Computed values

Sn4SeTe3 (space group Cmmm), neutral Se-on-Te antisite (SeTe) (site 2 of 2), supercell size: 32 atoms, reference: pure elements
functional: PBEsol
E_f: -0.33 eV

beta-USi2 (space group P6/mmm), (11-20) surface plane, d_slab = 6.0 Å
functional: PBEsol
mean nearest-neighbour distance: 2.508 Å
slab thickness between the outermost nuclei: 4.134 Å
minimum distance between any two atoms: 2.313 Å